{"formula": "K2CuC2O6", "sg": "Fdd2, #43", "case": "at a pressure of 3 GPa", "xc": "r2SCAN", "remark": "doubtful: the result may have an error that comes from the set-up or the analysis", "reciprocal of the direction-averaged inverse hole effective mass [m0]": 4.410}
{"formula": "Pb3Mg2Se5", "sg": "R-3m, #166", "xc": "HSE06", "mean atomic volume [A^3/atom]": 25.6}
{"formula": "Mg2Ru2O7", "sg": "Fd-3m", "xc": "PBEsol", "formation energy per atom [eV atom⁻¹]": -1.54}
{"formula": "RhCo2Ni8", "sg": "C2/m, #12", "case": "ε_biax = -2.4% in the (010) plane", "xc": "r2SCAN", "D(E) averaged from about 0.4 eV below to about 0.4 eV above EF [states/eV per atom]": 1.026, "spin polarization near EF [%]": -70.56, "maximum site-projected spin moment [μ_B]": 1.939}